r2SCAN predicts that the (11-20) surface plane of intermetallic HfZr2Rh3 (P-3m1) has a surface energy σ of 1.48 J m-2.

r2SCAN gives the (11-22) surface plane of KZnP (potassium zinc phosphide) (P6_3/mmc) a surface energy σ of 0.57 J m-2.

r2SCAN predicts that the (111) surface of NaLi2Bi (Fm-3m) has a surface energy σ of 0.43 J m-2.

r2SCAN predicts that the (211) surface plane of intermetallic Ti6PtIn (Pm-3) has a surface energy σ of 1.94 J m-2.

r2SCAN+rVV10 gives the (20-3) surface plane of β-BiI (C2/m) a surface energy σ of 0.18 J m-2.

r2SCAN predicts that the (101) surface of Cu3Mo2O9 (Pnma) has a surface energy σ of 0.35 J m-2.

r2SCAN gives the (10-13) surface plane of intermetallic Zr3Tc2Zn (P-3m1) a surface energy σ of 2.12 J m-2.

r2SCAN predicts that the (102) surface plane of intermetallic NdNi2Bi2 (P4/nmm) (without spin polarization) has a surface energy σ of 0.92 J m-2.

r2SCAN predicts that the (111) surface of MnFeAl12 (Amm2) has a surface energy σ of 1.22 J m-2.

r2SCAN+rVV10 predicts that the (221) surface plane of Ca2BiO2(AsO4) (Cmc2_1) has a surface energy σ of 0.90 J m-2.

r2SCAN predicts that the (110) surface of L10 CuAu (P4/mmm) has a surface energy σ of 1.29 J m-2.

r2SCAN+rVV10 gives the (10-14) surface plane of KNa2YBr6 (potassium sodium yttrium bromide) (R3) a surface energy σ of 0.28 J m-2.

r2SCAN predicts that the (331) surface plane of half-Heusler TiNiSn (without spin polarization) (remark: may be polar) has a surface energy σ of 2.09 J m-2.

r2SCAN gives the (012) surface plane of Rh2InSi (rhodium indium silicide) (Pmmn) a surface energy σ of 1.48 J m-2.

r2SCAN predicts that the (102) surface plane of Os2Ge3 (osmium germanide) (P-4c2) (remark: may be polar) has a surface energy σ of 1.69 J m-2.

r2SCAN predicts that the (211) surface plane of intermetallic MgPt7 (Fm-3m) has a surface energy σ of 1.92 J m-2.

r2SCAN gives the (023) surface plane of pseudobrookite-type Sc2TiO5 a surface energy σ of 1.05 J m-2.

r2SCAN+U predicts that the (100) surface plane of NiTeO3 (Pnma) has a surface energy σ of 0.58 J m-2.

r2SCAN+D4 gives the (103) surface plane of C2ONSF (Pca2_1) a surface energy σ of 0.11 J m-2.

r2SCAN predicts that the (0001) surface plane of LaAlSi2 (lanthanum aluminum silicide) (P-3m1) has a surface energy σ of 0.86 J m-2.

r2SCAN+rVV10 gives the (01-15) surface plane of BaSrNI (R-3m) a surface energy σ of 0.47 J m-2.

r2SCAN gives the (110) surface plane of antifluorite K2O a surface energy σ of 0.33 J m-2.

r2SCAN predicts that the (101) surface plane of C54 TiGe2 has a surface energy σ of 1.43 J m-2.

r2SCAN predicts that the (01-12) surface plane of intermetallic Y4Cd3In (R-3m) has a surface energy σ of 1.16 J m-2.